LDA run on LaTeSe2O in P4/nmm, #129 finished: DOS within ~0.2 eV of EF = 0.166 states/eV per atom
r2SCAN run on MnPt6Zn in P4/mmm finished: E_f = -0.45 eV per atom
vdW-DF2 run on Pb2CdZnSe4 in Pmmm finished: E_f = -0.47 eV per atom
r2SCAN run on CuGaSi2O6 in R3, at 20 GPa finished: average electron effective mass = 0.41 m_e